Calculations on C on N's site in ZnIn2GeN4 (space group I-42m) with the study of a defect (r²SCAN, against HSE06's band edges) yield a defect's formation energy in mid-gap, under the growth that favours it of 3.04 eV. Calculations on Bi2ZnTiO6 (space group Cm, no. 8) with hybrid DFT (HSE06) yield a calculated band gap of 2.62 eV. With RPBE, we obtain for PdGeS (100) (space group Pca21, no. 29) (slab: large) an adsorption energy of O by RPBE of 1.239 eV. With DD-r²SCANH with spin-orbit coupling, we obtain for Rb4SCl2 (space group I41/amd, no. 141) a calculated band gap of 4.73 eV. With HSE06+D3, we obtain for AgIn3As2Te2 (space group C2, no. 5) a magnetic moment of 0.00 μB per atom. With the study of doping limits (r²SCAN, against HSE06's band edges), we obtain for CdZn4Se5 (space group I-4m2, no. 119) a n-type doping limit below the conduction-band bottom of -0.22 eV, a p-type doping limit above the valence-band top of -0.37 eV and a higher doping limit of -0.22 eV. Calculations on 1T-CrTe2 (orbitals: Cr Te) with r²SCAN+rVV10 yield a calculated band gap of a free layer of 0.00 eV. With a calculation of effective masses (r²SCAN on HSE06's structure, without spin-orbit coupling), we obtain for Mg2GaSbN4 (space group Pmn21) a distance from the electrons' edge to the other spin's of 0.00 eV, an electrons' distance to the next band at their edge of 2.00 eV, a holes' least distance to the next band, among the states near their edge of 0.02 eV, a hole mass in the lightest direction of 0.77 mₑ, a hole mass in the heaviest direction of 8.63 mₑ and a distance from the holes' edge to the other spin's of 0.00 eV. Calculations on CdP2 (space group Pna21) with HSE06+D3 yield a formation energy of -0.13 eV per atom. With an optimally tuned hybrid (PBE-based), we obtain for 2H-WSe2 (space group P63/mmc) a tuned share of exact exchange at short range of 6.0 % and a spread of the Wannier function that it's tuned on of 4.36 Å². Calculations on Ti5TaCo4 (space group P4/mmm, no. 123) with DFT (r2SCAN) yield an elongation of the equilibrium shape of 1, a flatness of the equilibrium shape of 1.06, a mean surface energy of the equilibrium shape of 2.30 J/m², a formation energy of a 5 nm particle of -0.048 eV per atom and a sphericity of the equilibrium shape of 0.93. With r²SCAN+rVV10, we obtain for KNa2Sb (111) (space group Fm-3m, no. 225) an ionization energy of 2.17 eV. With DFT (r2SCAN), we obtain for Zr2GeTe (01-12) (space group R3m, no. 160) a surface energy of 1.12 J/m². Calculations on Ba4Zn (space group I4/mmm, no. 139) with r²SCAN+rVV10 yield a density of 4.02 g/cm³, an energy above competing phases of 8 meV/atom, a cohesive energy of 2.20 eV/atom and a states at Fermi level of 0.99 per eV per atom. Calculations on KLiTe2 (space group Pnma, no. 62) with r²SCAN+rVV10 yield a bulk modulus of 20 GPa. Calculations on In4AsP3 (space group Amm2, no. 38) with r²SCAN+rVV10 yield a volume of 26.1 Å³ per atom.